ZrAg2In [P4mm], (110) surface, 6.8 Å film / LDA / DOS near E_F (about ±0.2 eV) 0.657 states/eV per atom
IrTi2Si2 [P4/mbm], (100) face, 12.2 Å film / PBEsol / DOS near E_F (about ±0.2 eV) 0.542 states/eV per atom